First-principles data

[DFT (PBEsol)] Mo3Al [Pm-3n], Cr3Si-type structure, in tension along [100], other stresses relaxed (remark: not checked against measurements; in r2SCAN an instability sets in before the peak): engineering tensile strain at peak stress = 27.5 %
[HSE06 on r2SCAN geometries] amorphous Ga-Zn oxide (Ga:Zn = 2:1), Ga atom (bonded to 5 O at 1.86 to 2.09 Å), defect-free, quenched sample 6 (remark: such values missed their lab check; a learned potential made the glass): gallium-71 quadrupolar coupling C_Q = 22.3 MHz
[r2SCAN meta-GGA] a-In–Ga–Zn–O with cation ratio In:Ga:Zn = 3:1:1, In atom (bonded to 6 O at 2.12 to 2.35 Å), undefected host, quenched structure no. 6 (remark: such values missed their lab check, which had only other elements; a learned potential made the glass): ¹¹⁵In nuclear quadrupole coupling constant (C_Q) = -76 MHz, quadrupolar asymmetry parameter η_Q = 0.41
[optB86b-vdW on r2SCAN geometries] tetragonal NbAl3 [I4/mmm], Ni diffusing by the vacancy mechanism, substitutional on the Al site, paired with an Al vacancy, chemical potentials limited by the elemental phases or spontaneous vacancy formation, competing compounds neglected (remark: the same calculation in r2SCAN missed its lab check; diffusion in real samples may be far faster): diffusion activation energy at the equilibrium vacancy concentration under Nb-rich conditions = 3.54 eV, diffusion activation energy at the equilibrium vacancy concentration under Al-rich conditions = 4.10 eV
[r2SCAN+rVV10 on rev-vdW-DF2 geometries] pristine Al(111), ordered monolayer of the thiol C2H6S (R-SH → RS* + ½ H2, R = ethyl), packing density 3.63 molecules/nm², 1 per supercell (remark: this kind of calculation missed its lab check; such changes were mostly too negative; a thicker slab binds a little more weakly): work-function modification Δϕ due to the coating = -0.95 eV
[r2SCAN+rVV10] polar orthorhombic (Pca21) ZrO2 with Er on 6.25% of the cation sites and compensating vacancies on 1.56% of the O sites, epitaxially strained to the (001) plane of the polar phase at -2% biaxial strain, in its own lowest-energy orientation, single Zr30Er2O63 SQS (remark: not checked against measurements): smallest pseudocubic lattice constant = 4.974 Å, b_pc (a_pc ≤ b_pc ≤ c_pc) = 5.173 Å, longest edge of the pseudocubic cell = 5.303 Å
[r2SCAN meta-GGA] N replacing O near the interface of SiO2 on the polar Al0.25Ga0.75N surfaces, depth 2.1 Å in a-SiO2 from interface 2 (N-face Al0.25Ga0.75N (000-1) against SiO2), site coordinated by 1 Ga and 1 Si (remark: one site in one model; shallow levels aren't counted): equilibrium trap charge state with the Fermi level at E_v of Al0.25Ga0.75N = 2 e, stable charge state at the CBM of Al0.25Ga0.75N = -1 e
[ωB97M-V/SMD//B3LYP-D4 with no outer waters] aqueous conversion of [Mg(C6H6O7)(H2O)3] (octahedral, singlet, ligand bound by 1 alcohol OH and 2 carboxyl O, protonated at carboxyl O and coordinated alcohol O) to [Mg(C6H6O7)(H2O)5] (octahedral, singlet, ligand bound by 1 carboxyl O, protonated at alcohol O and carboxyl O), balanced by liquid water; ligand, in any protonation state: citrate (remark: not checked against measurements): Gibbs energy change under standard-state conditions at 25 °C = 31.1 kJ/mol
[G0W0@ωB97X-D3(BJ)//ωB97X-D3(BJ)] gaseous TeH(OEt), name: ethoxohydridotellurium (remark: not checked against measurements): ionisation energy of occupied level 2, counted from the highest, degenerate levels grouped = 10.5 eV, ionisation energy of occupied level 3, counted from the highest, degenerate levels grouped = 11.4 eV, ionisation energy of occupied level 4, counted from the highest, degenerate levels grouped = 12.4 eV, ionisation energy of occupied level 5, counted from the highest, degenerate levels grouped = 13.5 eV, ionisation energy of occupied level 6, counted from the highest, degenerate levels grouped = 13.7 eV, ionisation energy of occupied level 7, counted from the highest, degenerate levels grouped = 14.3 eV
[r2SCAN ΔSCF on r2SCAN+rVV10 geometries] bare In0.5Ga0.5As(110), O atom (bonded to C) of intact adsorbed CO, coverage 0.69 per nm² (remark: not checked against measurements; the alloy is an ordered stand-in; less sure, as electrons probably drifted into a level that the hole pulls down): chemical shift ΔE_b of the oxygen 1s binding energy relative to oxygen bonded to carbon in CO vapour = -3.53 eV, final-state contribution to the O 1s core-level shift relative to O bonded to C in gas-phase CO = -4.55 eV
[HSE06 on r2SCAN geometries] amorphous In-Zn oxide (In:Zn = 2:1), Zn atom (bonded to 4 O; 3.80 Å from the defect) at an O vacancy holding one H (charge -1; as H on metal; the missing O was bonded to 4 In; nearest metals In at 2.0 Å, In at 2.2 Å, In at 2.3 Å, In at 2.6 Å and Zn at 3.5 Å) (remark: such values missed their lab check; a learned potential made the glass; it may ionize in a larger cell; metals trap two of the electrons, and in HSE06 such forms are almost never as stable as charge +1): ⁶⁷Zn quadrupolar coupling constant C_Q = 19.8 MHz
[r2SCAN meta-GGA] InGaZnO4 (amorphous, quench rate = 3 K/ps), Ga atom (bonded to 5 O; 2.48 Å from the defect) at interstitial H (charge +1; as a hydroxyl; nearest metals Ga at 2.5 Å, In at 2.7 Å, Ga at 2.9 Å, In at 3.1 Å and Zn at 3.1 Å) (remark: such values missed their lab check; a learned potential made the glass): gallium-71 quadrupolar coupling C_Q = 11.1 MHz, quadrupolar asymmetry parameter η_Q = 0.46